Computed values

Compound & Case & Functional & Remark & Transition level ε(-/+) measured from the VBM [eV] & Transition level ε(-/+) measured down from the CBM [eV] \\
\hline
stibnite-type Bi2S3 & F atom occupying a S lattice site, Wyck. 4c, x/a = 0.21, y/b = 0.25, z/c = 0.31 & r²SCAN+rVV10 with HSE06 band edges & further charges may be stable & 1.90 & 0.08 \\